Computed values

YSc3In3N7 (yttrium scandium indium nitride) in Cm, neutral In vacancy defect (v(In)) (site 1 of 3), cell size N_atoms = 42 | r2SCAN+D3(BJ)-ATM (remark: doubtful: the moment doesn't fit the electron count, so bands are partly filled on this k-mesh) | net spin magnetisation per cell: 2.852 μB | maximum local spin moment: 0.436 μB
intermetallic TiTaNiAl5 in P4/mmm, Cd-for-Al substitution (Cd(Al)) (next to 8 Al and 4 Ta), 1 out of 20 | DFT-PBEsol (remark: doubtful) | net spin magnetisation per cell: 3.382 μB
AmSb (americium antimonide) in R-3m, Cd-for-Sb substitution (Cd(Sb)), 1 out of 14 | MS-PBEl | net spin magnetisation per cell: 0.000 μB | maximum local spin moment: 6.554 μB
In4Ga4Se7Te in Pm, Pb-for-In substitution (Pb(In)) (site 1 of 4), 1 out of 8 | HSE06+D3(BJ) (remark: doubtful) | net spin magnetisation per cell: 0.500 μB | maximum local spin moment: 0.077 μB
Ba2CdTe3 (barium cadmium telluride) in Pnma, neutral Cd vacancy defect (v(Cd)), cell size N_atoms = 48 | DFT-r2SCAN | net spin magnetisation per cell: 2 μB
GeI2 in R-3m, Te substituting for I (site 2 of 3), 4.17% Te | r2SCAN+rVV10 (remark: doubtful: the moment doesn't fit the electron count, so bands are partly filled on this k-mesh) | net spin magnetisation per cell: 0.779 μB | maximum local spin moment: 0.157 μB
Rb2MoO2S2 in C2/c, vanadium-for-Mo substitution, 1 out of 4 | TASK | net spin magnetisation per cell: 1.004 μB | maximum local spin moment: 0.330 μB
Ga5Al2P7 (gallium aluminum phosphide) in R3m, neutral Li interstitial defect (Li(i)), cell size N_atoms = 42 | BEEF-vdW (remark: doubtful) | net spin magnetisation per cell: 0.005 μB | maximum local spin moment: 0.000 μB
CaNiPt3O8 (calcium nickel platinum oxide) in R-3m, neutral Ca-on-Pt antisite (Ca(Pt)), cell size N_atoms = 26 | r2SCAN+rVV10 | net spin magnetisation per cell: 4 μB | maximum local spin moment: 1.700 μB
SrPS3 in P21/c, Sn-for-P substitution (Sn(P)), doped with 12.5% tin | DFT-r2SCAN | net spin magnetisation per cell: 1 μB | maximum local spin moment: 0.104 μB
hexagonal LiO in P63/mmc, Hf-for-Li substitution (Hf(Li)) (site 2 of 2), 1 out of 16 | DFT-r2SCAN | net spin magnetisation per cell: 3 μB | maximum local spin moment: 0.409 μB
ordered Hf0.75Ti0.25S2 in R-3m, Nb-for-Hf substitution (Nb(Hf)), 1 out of 12 | HSE06+D3(BJ) (remark: doubtful) | net spin magnetisation per cell: 0.500 μB | maximum local spin moment: 0.135 μB